Simulation summary

Task: estimate the HSE result for Ge on C's site next to a vacancy of C in C (Fd-3m) (charge +1, spin 1/2, about C2h symmetry, nucleus: C with 4 C at 1.54 to 1.56 Å, 2.46 Å from the atom with the most spin, mean of 2 alike).
Answer: ¹³C hyperfine A-tensor eigenvalue closest to zero 7.24 MHz, ¹³C hyperfine tensor eigenvalue with the second-largest absolute value 7.48 MHz, ¹³C hyperfine principal value Azz (largest in magnitude) 14.5 MHz and core-polarization correction to the ¹³C Fermi-contact hyperfine coupling -2.37 MHz

Task: estimate the HSE result for the complex formed by antisite C on the Si sublattice and antisite C on the Si sublattice in 4H-SiC (4H polytype, charge +1, spin 1/2, on the quasi-cubic site of Si and the quasi-cubic site of Si, about C1 symmetry, nucleus: C with 1 C at 1.66 Å and 3 Si at 1.92 to 1.94 Å, 2.51 Å from the atom with the most spin).
Answer: ¹³C hyperfine A-tensor eigenvalue closest to zero 45.3 MHz, ¹³C hyperfine tensor eigenvalue with the second-largest absolute value 45.6 MHz, ¹³C hyperfine principal value Azz (largest in magnitude) 62.7 MHz and core-polarization correction to the ¹³C Fermi-contact hyperfine coupling -4.95 MHz